Calculated properties

With r²SCAN+rVV10, we obtain for a full inhibitor layer of aniline (bound by aniline + F* → C6H6N* + HF) on F-terminated amorphous SiO₂ (4.1 F nm⁻²) (inhibitor coverage 3.4 nm⁻² (molecules), 1.45 nm² cell) (remark: this method missed its lab check on layers' densities and losses; one patch of a glass that a learned potential made; the full layer is unfavourable at 200 °C and 100 Pa; the slab has a lower form; this layer may not form) a mean reaction energy per molecule of 0.53 eV and a reaction energy of putting back the most weakly held molecule of 0.53 eV.

With HSE06 on r²SCAN geometries, we obtain for an O atom (neighbours Ga at 1.89 Å (which has 4 O), In at 2.19 Å (4 O), In at 2.20 Å (6 O), In at 2.57 Å (5 O); 3.39 Å from the defect) at an O vacancy (charge +1; the missing O was bonded to 1 In, 1 Ga and 2 Zn; nearest metals Ga at 1.8 Å, In at 2.0 Å, Zn at 2.6 Å, Zn at 2.8 Å and Zn at 2.9 Å) in amorphous In-Ga-Zn oxide (In:Ga:Zn = 3:1:2) (remark: a learned potential made the glass; the structure isn't a minimum in HSE06; this form is never the stable one in HSE06) a net s spin on the atom (in its PAW sphere) of 0.006 electrons and a net p spin on the atom (in its PAW sphere) of 0.061 electrons.